Within PET-OMat-S (machine-learned potential), γ′-Co<sub>3</sub>Nb is found to have a polycrystalline shear modulus in the Voigt-Reuss-Hill approximation of 109.0 GPa, a polycrystalline Young's modulus (Hill) of 276.7 GPa, an elastic modulus C<sub>11</sub> of 291.5 GPa, an elastic modulus C<sub>12</sub> of 153.8 GPa, an elastic modulus C<sub>44</sub> of 148.4 GPa and a Poisson's ratio (Hill) of 0.269.
Within MACE-MPA-0 (machine-learned potential), cubic ordered Zn<sub>0.25</sub>Cd<sub>0.75</sub>Se [No. 215] is found to have a polycrystalline shear modulus in the Voigt-Reuss-Hill approximation of 15.11 GPa, a polycrystalline Young's modulus (Hill) of 40.60 GPa, an elastic modulus C<sub>11</sub> of 54.38 GPa, an elastic modulus C<sub>12</sub> of 37.58 GPa, an elastic modulus C<sub>44</sub> of 22.38 GPa and a Poisson's ratio (Hill) of 0.343.
CdZnO2 [P3m1] was studied in PBE, where its polycrystalline shear modulus in the Voigt-Reuss-Hill approximation equals 25.13 GPa, its polycrystalline Young's modulus (Hill) equals 69.68 GPa, its elastic modulus C<sub>11</sub> equals 130.4 GPa, its elastic modulus C<sub>12</sub> equals 79.96 GPa, its elastic modulus C<sub>13</sub> equals 82.42 GPa and its elastic modulus C<sub>33</sub> equals 178.3 GPa.
Within LDA, beta-As<sub>2</sub>Mg<sub>3</sub> is found to have a polycrystalline shear modulus in the Voigt-Reuss-Hill approximation of 27.66 GPa, a polycrystalline Young's modulus (Hill) of 71.99 GPa, an elastic modulus C<sub>11</sub> of 110.0 GPa, an elastic modulus C<sub>12</sub> of 52.31 GPa and an elastic modulus C<sub>13</sub> of 31.34 GPa.
InGaAsSb [Pmm2] was studied in PBE, where its polycrystalline shear modulus in the Voigt-Reuss-Hill approximation equals 26.12 GPa and its polycrystalline Young's modulus (Hill) equals 65.89 GPa.
Hg4S2SeTe [R3m] was studied in PET-OMAD-S (machine-learned potential), where its polycrystalline shear modulus in the Voigt-Reuss-Hill approximation equals 13.42 GPa, its polycrystalline Young's modulus (Hill) equals 36.94 GPa, its elastic modulus C<sub>11</sub> equals 70.85 GPa, its elastic modulus C<sub>12</sub> equals 39.88 GPa, its elastic modulus C<sub>13</sub> equals 34.96 GPa and its elastic modulus C<sub>33</sub> equals 85.19 GPa.
Within PET-MAD-S 1.6 (machine-learned potential), rhombohedral ordered Sc<sub>0.5</sub>In<sub>0.5</sub>N [No. 166] is found to have a polycrystalline shear modulus in the Voigt-Reuss-Hill approximation of 124.9 GPa, a polycrystalline Young's modulus (Hill) of 309.8 GPa, an elastic modulus C<sub>11</sub> of 389.1 GPa, an elastic modulus C<sub>12</sub> of 112.8 GPa, an elastic modulus C<sub>13</sub> of 97.95 GPa and an elastic modulus C<sub>33</sub> of 392.7 GPa.
VFeC [P3m1] was studied in SevenNet-0 (machine-learned potential), where its polycrystalline shear modulus in the Voigt-Reuss-Hill approximation equals 57.26 GPa, its polycrystalline Young's modulus (Hill) equals 157.0 GPa, its elastic modulus C<sub>11</sub> equals 293.2 GPa, its elastic modulus C<sub>12</sub> equals 166.2 GPa, its elastic modulus C<sub>13</sub> equals 160.8 GPa and its elastic modulus C<sub>33</sub> equals 262.6 GPa.